Computed values

- decomposition of adsorbed CNH2 to adsorbed NH2 and adsorbed atomic carbon on Al-terminated NiAl(100): RPBE//rev-vdW-DF2 E_TS − E_IS, with the adsorbed reactant as initial state 0.41 eV
- alpha-quartz SiO2 (P3221), Hf on Si's site next to Zr on Si's site, charge +1, spin 1/2, about C1 symmetry, nucleus: O with 1 Hf at 2.08 Å and 1 Zr at 2.19 Å, with the most spin: PBEsol on HSE06 geometries isotropic ¹⁷O hyperfine constant A_iso -22.0 MHz, electron–nuclear dipolar coupling constant T for ¹⁷O (A∥ = A_iso + 2T) -104 MHz, e²qQ/h for ¹⁷O -11.8 MHz, net unpaired spin inside the atomic Voronoi polyhedron 0.727 electrons
- gaseous CFBr3, name: tribromofluoromethane: binary-encounter-Bethe (BEB) theory on G0W0 levels//ωB97X-D3(BJ) (remark: not checked against measurements) total EI cross section (12 eV) 0.488 Å², total EI cross section (15 eV) 2.69 Å², total EI cross section (20 eV) 6.12 Å², total EI cross section (30 eV) 10.7 Å², total EI cross section (50 eV) 14.2 Å², total EI cross section (70 eV) 14.8 Å²
- amorphous ternary oxide containing indium and gallium in a mole ratio of 1 to 5, O atom (bonded to 3 Ga; 3.32 Å from the defect) at interstitial H (charge -1; as a hydroxyl; nearest metals Ga at 2.4 Å, Ga at 2.5 Å, Ga at 2.5 Å, Ga at 2.7 Å and Ga at 2.8 Å): HSE06 on r2SCAN geometries (remark: such values missed their lab check; a learned potential made the glass; metals trap two of the electrons, and in HSE06 such forms are almost never as stable as charge +1) nuclear quadrupole coupling constant C_Q of ¹⁷O 5.02 MHz
- reactant complex of the gas-phase ligand exchange Cu(acac)2 + SiH(CH3)3 → CuH(acac) + Si(CH3)3(OC(CH3)(CHC(CH3)(O))), doublet; acac: acetylacetonate: ωB97X-D3(BJ) d(Cu–O) for the bond broken by the reaction 1.93 angstrom, Cu–O Mayer BO (bond cleaved in the reaction) 1.13, d(Si–H) for the bond broken by the reaction 1.49 angstrom, Si–H Mayer BO (bond cleaved in the reaction) 0.89, separation of the copper and hydrogen atoms between which the reaction forms a bond 2.31 angstrom, copper-hydrogen bond order from Mayer analysis for the bond that the reaction forms 0.05
- tetragonal P42/nmc HfO2 with Al and Mo substituting 6.25% and 3.12% of the cations, respectively, no applied stress, one SQS realization with cell contents Hf29Al2MoO64: HSE06 hybrid DFT (remark: not checked against measurements; the tetragonal cell is distorted, and is tetragonal only on average) minimum pseudocubic lattice parameter 5.050 angstrom, median of the three pseudocubic lattice parameters 5.080 angstrom, max(a_pc, b_pc, c_pc) 5.252 angstrom
- cleavage of the Si–N bond of the silicon nitride cluster model SiF3-NHSiH3 by NH3 in aqueous solution, 3 extra explicit H2O, [etchant] = 1 M, associative pathway: ωB97M-V/SMD//B3LYP-D4 (remark: this method missed its lab check; the change with temperature is unreliable; ωB97M-V's Si-N barriers are far below those from measured etch rates) free energy of activation ΔG_act (80 °C, max. rise from reactants or any prior minimum) 48.6 kJ mol⁻¹, log10(k_Eyring/s⁻¹) per bond at 80 °C with 1 mol/L etchant 5.7
- CO2 on the aminated (001) surface of monoclinic HfO2, carrying 3.8 bridging NH2 and 3.8 bridging OH groups per nm², intact molecule, surface coverage 0.95 nm^-2: r2SCAN+rVV10 (remark: the surface is metastable, as it has a lower form; at best metastable, as a reacted form is lower in r2SCAN+rVV10) deformation energy of the substrate 0.84 eV, distortion energy of the adsorbate, E_dist,ads 2.15 eV, interaction term of the adsorption energy, with adsorbate and surface in their deformed geometries -3.48 eV, non-local van der Waals contribution to the adsorption energy -0.23 eV, change in zero-point energy upon adsorption 0.06 eV, maximum adsorbate vibrational wavenumber (harmonic approximation) 1835 1/cm
- P–O bond cleavage in PO(OH)2-OPO(OH)2 (a cluster model of phosphosilicate glass) by H3PO4 in aqueous solution, 3 extra explicit H2O, [etchant] = 1 M, associative pathway: r2SCAN-D4/SMD//B3LYP-D4 (remark: this method missed its lab check) free energy of activation ΔG_act (25 °C, max. rise from reactants or any prior minimum) 109.9 kJ mol⁻¹, log10(k_Eyring/s⁻¹) per bond at 25 °C with 1 mol/L etchant -6.5
- HZO (HfZrO4) (Pc, no. 7), defect pair of an interstitial H atom and Ta on the Hf site, polar orthorhombic phase, Hf and Zr in alternate (001) planes, charge -1, spin 1/2, about C1 symmetry, nucleus: Zr with 7 O at 2.03 to 2.27 Å, 3.42 Å from the atom with the most spin: r2SCAN on HSE06 geometries (remark: hardly checked against measurements for such a metal; the isotropic part is numerically unsure by about 3 MHz; the isotropic part lacks core polarization; in a test radical the isotropic part was over 25% off the all-electron value) isotropic hyperfine parameter a for zirconium-91 -7.52 MHz
- adsorbate-free α-Al2O3(1-102), etch step CH3F(g) → CH3 (on 1 O) + F (on 1 Al) (CH3F breaking its C-F bond), periodic slab with a lateral area of 1.22 nm²: transition-state theory on rev-vdW-DF2//r2SCAN+rVV10 (remark: not checked against measurements) log10 of the rate of passage through the TS in s⁻¹ per free site from the gas-phase reactant at 1 Torr and 250 °C -6.1, log10 of the rate of passage through the TS in s⁻¹ per free site from the gas-phase reactant at 1 Torr and 600 °C -2.8, common logarithm of the rate coefficient in s⁻¹ for crossing the barrier from the adsorbed state at 25 °C -13.0, common logarithm of the rate coefficient in s⁻¹ for crossing the barrier from the adsorbed state at 250 °C -2.1, common logarithm of the rate coefficient in s⁻¹ for crossing the barrier from the adsorbed state at 600 °C 3.7
- gaseous BF3(SMe2), name: (dimethyl sulfide)trifluoroboron: binary-encounter-Bethe (BEB) theory on Hartree-Fock orbitals with an ωB97M-V threshold (remark: this method missed its lab check) maximum total EI cross section 12.3 Å²